Calculated properties

Within PBEsol on r2SCAN+rVV10 geometries, a (110) superlattice of perovskite SrTiO3 and SrHfO3 (1 and 3 cation planes in turn, stress-free, space group P21, pseudocubic axes a ≤ b) (remark: not checked against measurements) is found to have an avg. Hf Born effective charge (BEC, aa component) of 5.97 e, an average Born dynamical charge of Hf along b of 5.99 e, an average dynamical effective charge of hafnium in the c direction of 5.73 e, an avg. O Born effective charge (BEC, aa component) of -2.82 e, an average Born dynamical charge of O along b of -2.82 e and an average dynamical effective charge of oxygen in the c direction of -2.71 e.